Calculated properties

Sr(BrO$_3$)$_2$·H$_2$O [No. 15] by r2SCAN -> average Bader charge of Sr 1.73 e, average Bader charge of H 0.62 e, average Bader charge of Br 2.14 e, average Bader charge of O -1.04 e
F$_6$LiMnTi [No. 150] by r²SCAN+U -> onset of opposite-spin states below the top of the valence band 1.48 eV, conduction band edge splitting ΔE$_c$ between spin channels 0.66 eV
Sr3Sn2 [P43212] by r2SCAN -> Sn 5s PDOS per atom integrated over occupied states 1.7, Sn 5s-band center vs. VBM (occupied states) -6.70 eV, Sn 5p PDOS per atom integrated over occupied states 4.0, Sn 5p-band center vs. VBM (occupied states) -1.33 eV
Cs5AsP4S12 [P42/m] by r²SCAN + spin-orbit coupling -> SOC-induced valence-band spin splitting 0.00 meV, spin-splitting parameter α of the valence band 0.00 eV Å, conduction-band spin splitting 0.00 meV, linear spin-splitting coefficient of the conduction band 0.00 eV Å